First-principles data

hexagonal GaN, Ca–vacancy pair moving on the Ga sublattice, path: the lowest for long-range travel within one plane, charge -4 by hybrid DFT (HSE06) (remark: the pair may not be bound; a rival form or path lies close; not checked against measurements) → migration volume ΔV_m = ∂E_m/∂P -2.9 Å^3, biaxial strain sensitivity of the activation energy for migration, (001) plane, tension positive 44 meV/%, minimum strain derivative of the migration barrier over orientations, uniaxial stress along [100] (tensile strain positive) -71 meV/%, maximum strain derivative of the migration barrier over orientations, uniaxial stress along [100] (tensile strain positive) 124 meV/%
Rh (Fm-3m), N migration by the interstitial mechanism, path: the lowest for long-range travel by DFT (PBEsol) (remark: this method missed its lab check) → migration volume ΔV_m = ∂E_m/∂P 2.6 Å^3, rate of change of the diffusion barrier with equibiaxial tensile strain in the (111) plane, lowest value over orientations -215 meV/%, highest slope of migration energy vs. tensile biaxial strain in the (111) plane among hop orientations -22 meV/%, strain coefficient of the migration energy under uniaxial tension along [100] -19 meV/%
monoclinic HfO2, Ag hopping between interstitial positions, path: the lowest for long-range travel, charge +1 by DFT (PBEsol) (remark: a rival form or path lies close; not checked against measurements) → migration volume ΔV_m = ∂E_m/∂P 5.8 Å^3, biaxial strain sensitivity of the activation energy for migration, (001) plane, tension positive -120 meV/%, strain coefficient of the migration energy under uniaxial tension along [100] -33 meV/%
cubic Y2O3 (Ia-3), F migration by the vacancy mechanism, path: the lowest for long-range travel, on O's site, paired with a vacancy of O, charge +1 by DFT (PBEsol) (remark: a rival form or path lies close; not checked against measurements) → migration volume ΔV_m = ∂E_m/∂P -0.6 Å^3, rate of change of the diffusion barrier with equibiaxial tensile strain in the (001) plane, lowest value over orientations -98 meV/%, highest slope of migration energy vs. tensile biaxial strain in the (001) plane among hop orientations 60 meV/%, minimum strain derivative of the migration barrier over orientations, uniaxial stress along [110] (tensile strain positive) -66 meV/%, maximum strain derivative of the migration barrier over orientations, uniaxial stress along [110] (tensile strain positive) 44 meV/%
rock-salt TiN (Fm-3m), O–vacancy pair moving on the N sublattice, path: the lowest for long-range travel by RPBE (remark: a rival form or path lies close; not checked against measurements) → migration volume ΔV_m = ∂E_m/∂P 6.5 Å^3, rate of change of the diffusion barrier with equibiaxial tensile strain in the (001) plane, lowest value over orientations -210 meV/%, highest slope of migration energy vs. tensile biaxial strain in the (001) plane among hop orientations -123 meV/%, minimum strain derivative of the migration barrier over orientations, uniaxial stress along [100] (tensile strain positive) -99 meV/%, maximum strain derivative of the migration barrier over orientations, uniaxial stress along [100] (tensile strain positive) -28 meV/%
4H-SiC, B hopping between interstitial positions, path: the lowest for long-range travel within one plane, charge +3 by DFT (r2SCAN) (remark: a rival form or path lies close; not checked against measurements) → migration volume ΔV_m = ∂E_m/∂P 3.9 Å^3, biaxial strain sensitivity of the activation energy for migration, (001) plane, tension positive -62 meV/%, minimum strain derivative of the migration barrier over orientations, uniaxial stress along [100] (tensile strain positive) -54 meV/%, maximum strain derivative of the migration barrier over orientations, uniaxial stress along [100] (tensile strain positive) 33 meV/%
ZB GaAs, Si hopping between interstitial positions, path: the lowest for long-range travel, charge +2 by hybrid DFT (HSE06) (remark: the same calculation in r2SCAN missed its lab check) → migration volume ΔV_m = ∂E_m/∂P 3.8 Å^3, rate of change of the diffusion barrier with equibiaxial tensile strain in the (001) plane, lowest value over orientations -37 meV/%, highest slope of migration energy vs. tensile biaxial strain in the (001) plane among hop orientations 16 meV/%, minimum strain derivative of the migration barrier over orientations, uniaxial stress along [110] (tensile strain positive) -99 meV/%, maximum strain derivative of the migration barrier over orientations, uniaxial stress along [110] (tensile strain positive) 62 meV/%
Nb (Im-3m), C hopping between interstitial positions, path: the lowest for long-range travel by RPBE (remark: an unconfirmed saddle; the same calculation in PBEsol missed its lab check) → migration volume ΔV_m = ∂E_m/∂P 1.1 Å^3, rate of change of the diffusion barrier with equibiaxial tensile strain in the (110) plane, lowest value over orientations -37 meV/%, highest slope of migration energy vs. tensile biaxial strain in the (110) plane among hop orientations 56 meV/%, minimum strain derivative of the migration barrier over orientations, uniaxial stress along [100] (tensile strain positive) -37 meV/%, maximum strain derivative of the migration barrier over orientations, uniaxial stress along [100] (tensile strain positive) 64 meV/%